crystal & space group & system & method & remark & result \\
\hline
trigonal NbMo$_2$S$_3$Se$_3$ & P3m1 & -0.5% uniaxial strain along [1-100] & rev-vdW-DF2 & - & D(E) averaged from about 0.2 eV below to about 0.2 eV above E$_F$ 0.316 states/eV per atom; energy difference ΔE with respect to the unstrained lattice 0.287 meV/atom; σ (uniaxial, tension positive) -0.837 GPa \\
MoAu4 & I4/mmm & - & vdW-DF-cx & - & D(E) averaged from about 0.2 eV below to about 0.2 eV above E$_F$ 0.446 states/eV per atom \\
monoclinic Nb$_2$GaCl$_6$ & C2/m & - & N12 & - & D(E) averaged from about 0.2 eV below to about 0.2 eV above E$_F$ 0.147 states/eV per atom \\
rhombohedral SiAl$_2$C & R$\bar{3}$m & - & HISS & - & D(E) averaged from about 0.2 eV below to about 0.2 eV above E$_F$ 0.166 states/eV per atom; mean Fermi velocity ⟨v$_F$⟩ 11.23 10⁵ m/s \\
cubic Pt$_7$Si & Fm$\bar{3}$m & - & OFR2 & - & D(E) averaged from about 0.2 eV below to about 0.2 eV above E$_F$ 1.053 states/eV per atom \\
trigonal SrLaZn$_2$Si$_2$ & P$\bar{3}$m1 & +0.75% biaxial strain in the (0001) plane & sX-LDA & - & D(E) averaged from about 0.2 eV below to about 0.2 eV above E$_F$ 0.395 states/eV per atom \\
monoclinic PdNiGe$_2$ & P2$_1$/m & -3.6% uniaxial strain along [001] & HSE06 hybrid DFT & - & D(E) averaged from about 0.2 eV below to about 0.2 eV above E$_F$ 0.223 states/eV per atom; σ (uniaxial, tension positive) -3.628 GPa \\
FeSi-type PtAl & - & - & DFT (PBEsol) & - & D(E) averaged from about 0.2 eV below to about 0.2 eV above E$_F$ 0.210 states/eV per atom \\
TaCr5 & Cmmm & on the lattice of VCr5 & r2SCAN meta-GGA & - & D(E) averaged from about 0.2 eV below to about 0.2 eV above E$_F$ 0.537 states/eV per atom \\
tetragonal In$_3$Sb$_2$As & I4/mmm & +0.8% uniaxial strain along [110] & MS-PBEl & - & D(E) averaged from about 0.2 eV below to about 0.2 eV above E$_F$ 0.563 states/eV per atom \\
rhombohedral CuInSn$_6$ & R$\bar{3}$ & -2.4% uniaxial strain along [1-100] & DFT (PBEsol) & doubtful & D(E) averaged from about 0.2 eV below to about 0.2 eV above E$_F$ 0.483 states/eV per atom; energy difference ΔE with respect to the unstrained lattice 1.359 meV/atom \\
cubic TaIrCo$_4$ & F$\bar{4}$3m & - & HSE06 hybrid DFT & doubtful: the run may have ended in a false, metastable or unconverged electronic or spin state & D(E) averaged from about 0.2 eV below to about 0.2 eV above E$_F$ 0.366 states/eV per atom; spin polarization near E$_F$ -87.77 %; highest spin moment of any atom 2.161 μ_B \\
orthorhombic NbPd$_2$ & Immm & +3% uniaxial strain along [100] & r2SCAN+D3(BJ)-ATM+SOC & - & D(E) averaged from about 0.2 eV below to about 0.2 eV above E$_F$ 0.593 states/eV per atom; mean Fermi velocity ⟨v$_F$⟩ 5.146 10⁵ m/s \\
tetragonal CoPt$_2$Zn & P4mm & - & MVS & - & D(E) averaged from about 0.2 eV below to about 0.2 eV above E$_F$ 0.516 states/eV per atom; mean Fermi velocity ⟨v$_F$⟩ 5.135 10⁵ m/s; spin polarization near E$_F$ -40.51 %; highest spin moment of any atom 1.935 μ_B \\
rhombohedral In$_4$NSb$_3$ & R3m & at 3 GPa & HSE06 hybrid DFT & - & D(E) averaged from about 0.2 eV below to about 0.2 eV above E$_F$ 0.125 states/eV per atom \\
trigonal Al$_2$Ga$_2$SSe$_5$ & P$\bar{3}$m1 & - & DFT-LDA & - & D(E) averaged from about 0.2 eV below to about 0.2 eV above E$_F$ 0.167 states/eV per atom \\